DFT results

crystal, space group, case, expt., functional, result
TcMnAs, Pnma, -, -, r2SCAN, volume 15.4 A^3/atom
LaLuO₃, Cmcm, -, "LaLuO3 (perovskite, Pnma): optical gap 5.6 eV", HSE06, computed direct band gap 3.99 eV; density 8.39 g/cm3
ThMnAsN, P4/nmm, -, -, r2SCAN+rVV10, volume 18.7 A^3/atom
Eu₂C₆HS, R3m, -, -, r2SCAN, net magnetization 1.36 Bohr magnetons per atom
LiAl₂Cr₃O₈, R3m, element: Li, -, r2SCAN+U, energy above the convex hull with all lithium removed 128 meV per atom
Ta₄WNi₂Os, P4mm, -, -, PBE, net magnetization 0.00 Bohr magnetons per atom
Rb₃Li₂I₅, Imm2, -, -, r2SCAN+rVV10, computed band gap E_g 4.25 eV
CuNiF₆, P1̄, -, -, r2SCAN+U, computed direct band gap 0.44 eV
Rb2HgS2, Pa-3, -, -, r2SCAN+rVV10, volume 39.3 A^3/atom
Na₅Al₄F₁₇, Imm2, -, -, r2SCAN, computed band gap E_g 6.79 eV
Ca4Mn, P-3m1, -, -, r2SCAN, ΔE_f 0.19 eV per atom
Li₃BaAgS₃, Pmm2, -, -, HSE06, computed band gap E_g 2.64 eV
Ca₂Ir₆Pt₃B₆, P6/mmm, -, -, r2SCAN, density 13.03 g/cm3; cohesive energy per atom 6.46 eV per atom; N(E_F) 0.29 per eV per atom
Ni₃Cu, R3̄m, -, -, r2SCAN, volume 10.7 A^3/atom
Mn₃Rh₃S₈, R3̄m, -, -, r2SCAN+rVV10, ΔE_f -0.81 eV per atom
Cl₂O₄, P2₁2₁2₁, -, -, r2SCAN+D4, density 2.15 g/cm3; energy above the convex hull of competing phases 247 meV per atom
antifluorite Na₂Po, -, -, -, HSE06, computed band gap E_g 1.99 eV
ZnAl₂SnN₄, I4̄, -, -, r2SCANh, computed band gap E_g 2.97 eV
TlCu₃Se₂, C2/m, -, -, r2SCAN+rVV10, net magnetization 0.00 Bohr magnetons per atom
MnF₂, P3̄1m, -, "MnF2 (tetragonal, P42/mnm): density 3980 kg/m³ (298 K)", r2SCAN+U+rVV10, density 4.05 g/cm3; energy above the convex hull of competing phases 30 meV per atom
Sr₂CdSn, Fm3̄m, -, -, r2SCAN, ΔE_f -0.61 eV per atom
NaBaAlF₆, P4₂/mmc, -, -, r2SCAN, ΔE_f -3.80 eV per atom
ReFe4Ru7Ga4, P-43m, -, -, r2SCAN, net magnetization 0.00 Bohr magnetons per atom
LiV2F6, P42/mnm, -, -, r2SCANh, net magnetization 0.56 Bohr magnetons per atom